First-principles data

- Ti(CO3)2 in Pa-3: r2SCAN formation energy -1.98 eV/atom
- Cu3NbTe2Se2 in #35: r2SCAN+rVV10 formation energy -0.45 eV/atom
- Ca3HgO4 in Pmmn: r2SCAN formation energy -2.42 eV/atom
- CaBe2Ge2-type ThNi2P2: r2SCAN+rVV10 formation energy -1.09 eV/atom
- V2AgN in #194: r2SCAN formation energy -0.59 eV/atom
- Li2SrGeS4 in I-42m: r2SCAN formation energy -1.44 eV/atom
- Na2MgSnS4 in #82: r2SCAN formation energy -1.16 eV/atom
- LaMg11Rh in C2/m: r2SCAN formation energy -0.15 eV/atom
- RaSiO3 in #166: r2SCAN formation energy -2.86 eV/atom
- CuAlSnS4 in #74: r2SCAN formation energy -0.77 eV/atom
- Li2Sr2Zn in C2/c: r2SCAN+rVV10 formation energy -0.05 eV/atom
- ZnGeAsP in #9: r2SCAN formation energy -0.26 eV/atom
- MgFe2PdO6 in #146: r2SCAN formation energy -1.56 eV/atom
- LiPd3In4 in #166: r2SCAN formation energy -0.53 eV/atom
- Er2CoGe2 in C2/m: r2SCAN formation energy -0.78 eV/atom
- Ba3O2Cl in P-3m1: r2SCAN formation energy -2.54 eV/atom
- Pd5B2 in #15: r2SCAN formation energy -0.26 eV/atom [experimental value: formation enthalpy = -179.3 kJ/mol (Mn5C2 type)]
- Ca2Cu2HfS5 in #12: r2SCAN formation energy -1.58 eV/atom
- Ag2CdSnSe3S in Cm: r2SCAN formation energy -0.42 eV/atom
- CaMgAl in Imma: r2SCAN formation energy -0.21 eV/atom
- ordered Hg0.8Zn0.2Se in #160: r2SCAN formation energy -0.35 eV/atom
- CaTi2O4 in #63: r2SCAN+U formation energy -3.28 eV/atom
- SrCu2Sn2 in #12: r2SCAN+rVV10 formation energy -0.39 eV/atom
- Ba2As2O7 in #2: PBE0 formation energy -2.18 eV/atom
- ordered AlSb0.5P0.5 in #122: HSE06 formation energy -0.47 eV/atom
- Pt3Si2 in #63: r2SCAN formation energy -0.67 eV/atom
- NbNi4P2 in P42/mnm: r2SCAN formation energy -0.66 eV/atom
- Li5MgIn2 in #132: r2SCAN formation energy -0.29 eV/atom
- ZrI2 in R3m: HSE06+D3 formation energy -1.05 eV/atom [experimental value: ZrI2 (phase not stated): formation enthalpy = -259 kJ/mol (298 K)]
- forsterite (Mg2SiO4): r2SCAN0 formation energy -3.13 eV/atom [experimental value: formation enthalpy = -520.4 kcal/mol, or -3.224 eV/atom (forsterite, 298 K)]
- Sc4SiS2 in #36: r2SCAN formation energy -1.49 eV/atom
- La3Ni2Ge2 in #71: r2SCAN formation energy -0.69 eV/atom